Within ωB97X-D3(BJ), gaseous HfOCl (name: chlorooxohafnium) is found to have a Hf–O interatomic distance of 1.736 Å, a Hf–Cl interatomic distance of 2.355 Å and an angle between the Hf–Cl and Hf–O bonds of 113 deg.
Within ωB97X-D3(BJ), the gas-phase reaction HfCpCl3 + B(OH)(OSiH3)2 → Hf(OB(OSiH3)2)Cl3 + CpH (second reactant: a molecular model of boron's hydroxyl; surface modeled: silica) is found to have a r(Hf–O) for the bond formed in the first product of 1.91 Å, a MBO of the newly formed Hf–O bond in product 1 of 1.10, a q_Hirshfeld(Hf) in product 1 of 0.72 e, a newly formed H–C bond distance in product 2 of 1.11 Å and a Mayer bond order of the second product's new hydrogen–carbon bond of 0.92.
Within ωB97X-D3(BJ), the product complex of the gas-phase reaction Hf(CH3O)3Cp + HOSiH2OSiH2OH → Hf(OSiH2OSiH2OH)(CH3O)2Cp + CH3OH (singlet; path: direct proton transfer from the second OH; second reactant: a molecular model of a pair of neighbouring silanols; surface modeled: silica) is found to have a Hf-O internuclear distance for the bond formed in going from reactants to products of 2.00 Å, a Mayer bond index of the Hf-O bond that the reaction creates of 0.88, a H–O distance for the shorter bond formed in the reaction of 0.98 Å, a Mayer bond order (MBO) of the shorter H–O bond made in the reaction of 0.91, a H–O distance for the longer bond formed in the reaction of 1.00 Å and a Mayer bond order (MBO) of the longer H–O bond made in the reaction of 0.84.
the second transition state in the aqueous cleavage of the Hf-O bond of Hf(OH)3-OHf(OH)3 (a cluster model of HfO2) by two HF (3 further explicit waters, etchant at 1 mol/L, its parts already together, a path on which the metal first binds the new group; at this point: Hf-F forms and 2 H transfers) was studied in B3LYP-D4/C-PCM, where its interatomic distance r(Hf-O) for the bond to the departing group equals 2.181 Å, its magnitude of the imaginary wavenumber equals 65 cm-1, its Hf···F distance for the bond being formed equals 3.276 Å and its angle of the bond being formed to the leaving-group bond equals 75 deg.
Within ωB97X-D3(BJ), the transition state of the gas-phase reaction HfCpCl3 + HOSiH2OSiH2OH → Hf(OSiH2OSiH2OH)Cl3 + CpH (singlet path, step 2 of 2; path: direct proton transfer from the second OH; second reactant: a molecular model of a pair of neighbouring silanols; surface modeled: silica) is found to have a Hf-O internuclear distance for the bond formed in going from reactants to products of 2.18 Å, a Mayer bond index of the Hf-O bond that the reaction creates of 0.55, a H-C internuclear distance for the bond formed in going from reactants to products of 1.10 Å, a Mayer bond index of the H-C bond that the reaction creates of 0.91, a H-O internuclear distance for the bond formed in going from reactants to products of 1.22 Å and a Mayer bond index of the H-O bond that the reaction creates of 0.43.
Within B3LYP-D4/C-PCM, the first transition state in the aqueous cleavage of the Hf-O bond of Hf(OH)3-OTi(OH)3 (a cluster model of doped or mixed HfO2) by HCl (3 further explicit waters, etchant at 1 mol/L, its parts already together, a path on which the metal first binds the new group; at this point: Hf-Cl forms) is found to have an interatomic distance r(Hf-O) for the bond to the departing group of 2.044 Å, a magnitude of the imaginary wavenumber of 108 cm-1, a Hf···Cl distance for the bond being formed of 3.279 Å and an angle of the bond being formed to the leaving-group bond of 79 deg.
Within B3LYP-D4/C-PCM, the third transition state in the aqueous cleavage of the Hf-O bond of Hf(OH)3-OAl(OH)2(H2O) (a cluster model of doped or mixed HfO2) by H2O2 (keeping its O-O bond) (3 further explicit waters, etchant at 1 mol/L, a path on which the metal first binds the new group; at this point: Hf-O forms and 3 H transfers) is found to have an interatomic distance r(Hf-O) for the bond to the departing group of 2.227 Å, a magnitude of the imaginary wavenumber of 763 cm-1, a Hf···O distance for the bond being formed of 2.104 Å and an angle of the bond being formed to the leaving-group bond of 95 deg.
Within ωB97X-D3(BJ), the reactant complex of the gas-phase reaction Hf(CH3O)3Cp + Si(OH)(CH3)(OSiH3)2 → Hf(OSi(CH3)(OSiH3)2)(CH3O)2Cp + CH3OH (singlet; second reactant: a molecular model of a silanol beside a methyl; surface modeled: a low-k organosilicate) is found to have a r_Hf–O (bond cleaved in the reaction) of 2.03 Å, a bond order (Mayer) of the Hf–O bond broken on going from reactants to products of 0.83, a r_H–O (bond cleaved in the reaction) of 0.98 Å, a bond order (Mayer) of the H–O bond broken on going from reactants to products of 0.83, a Hf-O internuclear distance for the bond formed in going from reactants to products of 2.35 Å and a Mayer bond index of the Hf-O bond that the reaction creates of 0.38.
Within ωB97X-D3(BJ), gaseous HfO2 (name: hafnium dioxide) is found to have a Hf–O interatomic distance (central atom to ligand) of 1.777 Å and an angle O-Hf-O of 110 deg.
the gas-phase reaction Hf(CH3O)(MeCp)2(CH3) + C6H5OH → Hf(OC6H5)(CH3O)(MeCp)2 + CH4 (second reactant: a molecular model of a phenolic hydroxyl; surface modeled: an oxidised carbon mask, or a resist) was studied in ωB97X-D3(BJ), where its r(Hf–O) for the bond formed in the first product equals 2.01 Å, its MBO of the newly formed Hf–O bond in product 1 equals 0.87, its q_Hirshfeld(Hf) in product 1 equals 0.61 e, its newly formed H–C bond distance in product 2 equals 1.10 Å and its Mayer bond order of the second product's new hydrogen–carbon bond equals 1.00.
Within ωB97X-D3(BJ), an intermediate of the gas-phase reaction Hf(CH3O)(MeCp)2(CH3) + cyclo[OSiH2OSiH2] → Hf(OSiH2OSiH2OCH3)(MeCp)2(CH3) (singlet, with both the old and the new bonds; second reactant: a molecular model of a siloxane ring of two Si; surface modeled: silica) is found to have a r_Hf–O (bond cleaved in the reaction) of 2.28 Å, a bond order (Mayer) of the Hf–O bond broken on going from reactants to products of 0.35, a r_Si–O (bond cleaved in the reaction) of 1.77 Å, a bond order (Mayer) of the Si–O bond broken on going from reactants to products of 0.75, a Hf-O internuclear distance for the bond formed in going from reactants to products of 2.19 Å and a Mayer bond index of the Hf-O bond that the reaction creates of 0.39.
Within B3LYP-D4/C-PCM, the fourth transition state in the aqueous cleavage of the Hf-O bond of Hf(OH)3-OHf(OH)3 (a cluster model of HfO2) by HF2⁻ (no further explicit waters, etchant at 1 mol/L, a path on which the metal first binds the new group; at this point: Hf-O breaks) is found to have an interatomic distance r(Hf-O) for the bond to the departing group of 2.947 Å and a magnitude of the imaginary wavenumber of 113 cm-1.
the product complex of the gas-phase reaction Hf(CH3O)(MeCp)2(CH3) + B(OH)(OSiH3)2 → Hf(OB(OSiH3)2)(MeCp)2(CH3) + CH3OH (singlet; second reactant: a molecular model of boron's hydroxyl; surface modeled: silica) was studied in ωB97X-D3(BJ), where its r_Hf–O (bond cleaved in the reaction) equals 3.97 Å, its bond order (Mayer) of the Hf–O bond broken on going from reactants to products equals 0.03, its r_H–O (bond cleaved in the reaction) equals 2.82 Å, its bond order (Mayer) of the H–O bond broken on going from reactants to products equals 0.00, its Hf-O internuclear distance for the bond formed in going from reactants to products equals 2.00 Å and its Mayer bond index of the Hf-O bond that the reaction creates equals 0.83.
the third transition state in the aqueous cleavage of the Hf-O bond of Hf(OH)3-OHf(OH)3 (a cluster model of HfO2) by F⁻ (1 further explicit water, etchant at 1 mol/L, a path on which the metal first binds the new group; at this point: Hf-O breaks) was studied in B3LYP-D4/C-PCM, where its interatomic distance r(Hf-O) for the bond to the departing group equals 2.881 Å and its magnitude of the imaginary wavenumber equals 86 cm-1.
Within ωB97X-D3(BJ), the gas-phase reaction Hf(CH3O)3Cp + SiH3OH → Hf(OSiH3)(CH3O)2Cp + CH3OH (second reactant: a molecular model of a lone silanol, in its smallest model; surface modeled: silica) is found to have a r(Hf–O) for the bond formed in the first product of 1.97 Å, a MBO of the newly formed Hf–O bond in product 1 of 0.92, a q_Hirshfeld(Hf) in product 1 of 0.75 e, a newly formed H–O bond distance in product 2 of 0.96 Å and a Mayer bond order of the second product's new hydrogen–oxygen bond of 0.98.
the second transition state in the aqueous cleavage of the Hf-O bond of Hf(OH)3-OTi(OH)3 (a cluster model of doped or mixed HfO2) by HF with H3O⁺ (3 further explicit waters, etchant at 1 mol/L, its parts already together, a path on which the metal first binds the new group; at this point: 2 H transfers) was studied in B3LYP-D4/C-PCM, where its interatomic distance r(Hf-O) for the bond to the departing group equals 2.195 Å and its magnitude of the imaginary wavenumber equals 816 cm-1.
the second intermediate in the aqueous cleavage of the Hf-O bond of HfF3-OSi(OH)3 (a cluster model of a silicate of Hf) by HF (3 further explicit waters, etchant at 1 mol/L, a path on which the metal first binds the new group; at this point: with the bond whole and a new group other than water on the metal) was studied in B3LYP-D4/C-PCM, where its interatomic distance r(Hf-O) for the bond to the departing group equals 2.053 Å.
Within ωB97X-D3(BJ), gaseous Hf(OiPr) (name: isopropoxohafnium) is found to have a Hf–O interatomic distance of 1.873 Å.
the third intermediate in the aqueous cleavage of the Hf-O bond of Hf(OH)3-OZr(OH)3 (a cluster model of doped or mixed HfO2) by H3PO4 (3 further explicit waters, etchant at 1 mol/L, a path on which the metal first binds the new group; at this point: with the bond whole and a new group other than water on the metal) was studied in B3LYP-D4/C-PCM, where its interatomic distance r(Hf-O) for the bond to the departing group equals 2.162 Å.
the transition state of the gas-phase reaction Hf(CH3O)3Cp + cyclo[OSiH2OSiH2] → Hf(OSiH2OSiH2OCH3)(CH3O)2Cp (singlet path, step 2 of 2; second reactant: a molecular model of a siloxane ring of two Si; surface modeled: silica) was studied in ωB97X-D3(BJ), where its r_Hf–O (bond cleaved in the reaction) equals 2.19 Å, its bond order (Mayer) of the Hf–O bond broken on going from reactants to products equals 0.41, its r_Si–O (bond cleaved in the reaction) equals 1.83 Å, its bond order (Mayer) of the Si–O bond broken on going from reactants to products equals 0.70, its Hf-O internuclear distance for the bond formed in going from reactants to products equals 2.17 Å and its Mayer bond index of the Hf-O bond that the reaction creates equals 0.44.
the transition state of the gas-phase reaction Hf(N(CH3)2)3Cp + HOSiH2OSiH2OH → Hf(OSiH2OSiH2OH)(N(CH3)2)3 + CpH (singlet path; path: proton relay through the neighboring OH; second reactant: a molecular model of a pair of neighbouring silanols; surface modeled: silica) was studied in ωB97X-D3(BJ), where its incipient Hf–O bond distance equals 2.13 Å, its Mayer bond order of the developing hafnium–oxygen bond equals 0.56, its incipient H–C bond distance equals 1.50 Å, its Mayer bond order of the developing hydrogen–carbon bond equals 0.42, its incipient H–O bond distance equals 1.07 Å and its Mayer bond order of the developing hydrogen–oxygen bond equals 0.69.
gaseous HfO (name: hafnium monoxide) was studied in ωB97X-D3(BJ), where its Hf–O interatomic distance equals 1.723 Å.
the first transition state in the aqueous cleavage of the Hf-O bond of Hf(OH)3-OSi(OH)3 (a cluster model of a silicate of Hf) by H3PO4 (3 further explicit waters, etchant at 1 mol/L, a path on which the metal first binds the new group; at this point: Hf-O forms) was studied in B3LYP-D4/C-PCM, where its interatomic distance r(Hf-O) for the bond to the departing group equals 2.003 Å, its magnitude of the imaginary wavenumber equals 72 cm-1, its Hf···O distance for the bond being formed equals 3.231 Å and its angle of the bond being formed to the leaving-group bond equals 78 deg.
Within B3LYP-D4/C-PCM, the first intermediate in the aqueous cleavage of the Hf-O bond of Hf(OH)3-OY(OH)2(H2O) (a cluster model of doped or mixed HfO2) by HF2⁻ (3 further explicit waters, etchant at 1 mol/L, a path on which the metal first binds the new group; at this point: with the bond whole and a new group other than water on the metal) is found to have an interatomic distance r(Hf-O) for the bond to the departing group of 2.193 Å, a new-bond length d(Hf–F) of 2.052 Å and an angle between the newly formed bond and the leaving-group bond of 86 deg.